Calculations on V_O defect in the interface region of a-Al₂O₃ on a-SiO₂ (0.9 Å into the amorphous SiO2 from interface 1, total charge 0, reaction: Si-Si + H2O → Si-OH + H-Si) with RPBE (remark: one path at one site in one model; an end point may not be fully relaxed; more than one step, with one saddle converged; not checked against measurements) yield an apparent activation energy relative to the separated neutral site and gas-phase H₂O of 2.25 eV.